First-principles data

[DFT (PBEsol)] In₄GaAlSb₆ (C2), Sn replacing In (site 1 of 4), 25% Sn: density of states within about 0.4 eV of the Fermi level = 0.418 states/eV per atom